Task: estimate the SOGGA11 result for TaTiVWS8 (P2/m) (remark: doubtful: it includes the strain energy of another functional's geometry).
Answer: E_f -0.87 eV per atom

Task: estimate the HSE06 result for double perovskite Ca₃WO₆ (uniaxial strain ε = +1.2% along [100]).
Answer: strong-absorption onset (α = 10 μm⁻¹) 5.027 eV, reflectivity at 589 nm 11.97 %, index of refraction n for 589 nm light 2.058, 589 nm extinction coefficient 0.000, index of refraction n for 193 nm light 1.800 and 193 nm extinction coefficient 1.562

Task: estimate the LDA result for Mg2Ru2O7 (Fd-3m).
Answer: mean density of states in a window of roughly ±0.4 eV centred on EF 0.667 states/eV per atom

Task: estimate the PBEsol0 result for TlZnCdBO₃Cl₂ (R3) (external pressure of 0.5 GPa).
Answer: theoretical minimum direct band gap 6.074 eV